[DFT-PBEsol] InGa2BAs4 in R3m: compression modulus = 72 GPa
[MACE-MPA-0 (machine-learned potential)] SrBiO2Cl in P21/m: compression modulus = 37 GPa